- (100) orthorhombic TiPtSi2 surface [Pmn21, orthorhombic], 3.6 Å film: GGA-PBEsol (remark: doubtful: it includes the strain energy of another functional's geometry) surface energy 1.70 J/m²
- chalcopyrite copper indium sulfide, substitutional germanium on the indium site, 1 in 8: r²SCAN lattice constant a 5.517 Å, lattice constant c 11.09 Å, mean distance from the doped site to its 4 nearest neighbours 2.451 Å, change in volume per atom -0.501 %
- cubic Mn3ZnS4 [Pm-3m, cubic]: DFT-LDA (remark: doubtful) net moment 1.43 μB per atom
- tetragonal ordered Sn0.375Si0.625 [I-42m, tetragonal]: LAK (remark: doubtful: it includes the strain energy of another functional's geometry) energy of formation 0.72 eV per atom
- Cd4MgZn3Te8 [I-4m2]: PET-OMAD-S+D3(BJ) (machine-learned potential) volume 30.5 Å³ per atom
- β-MgPd3 [Pm-3m], neutral Pd-on-Mg antisite, 32-atom cell: GGA-PBEsol mean outward shift of the defect site's first shell of neighbours -0.009 Å, largest shift of a host atom 0.009 Å
- (100) tetragonal hafnium oxide surface, 5.4 Å film: GGA-PBE ionization potential 4.81 eV
- tin monophosphide, (100) slab, about 12 Å thick, with In for the outermost Sn: rev-vdW-DF2 (remark: doubtful) density of states within about 0.2 eV of the Fermi level 0.440 states/eV per atom